ThAl2 (P6/mmm) by r2SCAN => nearest-neighbour spacing d(Al–Al) 2.54 Å, shortest Th–Al bond length 3.29 Å
Sr2Au3Al (Fmmm) by r2SCAN => shortest Au–Al bond length 2.51 Å, shortest Sr–Au bond length 3.33 Å
Ga2AuY (Cmcm) by r2SCAN => nearest-neighbour spacing d(Ga–Ga) 2.55 Å, shortest Au–Ga bond length 2.71 Å, shortest Y–Ga bond length 3.02 Å
Bi3O4At (P4/mmm) by r2SCAN => shortest Bi–O bond length 2.26 Å, shortest Bi–At bond length 3.73 Å
NiSbAs (Pmn21) by r2SCAN => shortest Ni–As bond length 2.36 Å, shortest Ni–Sb bond length 2.55 Å
TmSm2Na3Se6 (C2/m) by r2SCAN+rVV10 => shortest Tm–Se bond length 2.83 Å, shortest Sm–Se bond length 2.91 Å, shortest Na–Se bond length 2.98 Å
LaCaNaF6 (P3) by r2SCAN => shortest Na–F bond length 2.31 Å, shortest Ca–F bond length 2.35 Å, shortest La–F bond length 2.41 Å
TaCaRbS4 (P21/m) by r2SCAN+rVV10 => shortest Ta–S bond length 2.25 Å, shortest Ca–S bond length 2.88 Å, shortest Rb–S bond length 3.25 Å
IrYSr2O6 (P21/c) by r2SCAN => shortest Ir–O bond length 1.96 Å, shortest Y–O bond length 2.21 Å, shortest Sr–O bond length 2.55 Å
KCsSiTeSe2 (P-1) by r2SCAN+rVV10 => shortest Si–Se bond length 2.22 Å, shortest Si–Te bond length 2.58 Å, shortest K–Se bond length 3.25 Å, shortest Cs–Se bond length 3.57 Å
DyAu3Al7 (R-3c) by r2SCAN => shortest Au–Al bond length 2.57 Å, shortest Dy–Au bond length 3.23 Å
CoFeGe2O6 (C2/c) by r2SCAN+U => shortest Ge–O bond length 1.72 Å, shortest Co–O bond length 2.03 Å, shortest Fe–O bond length 2.09 Å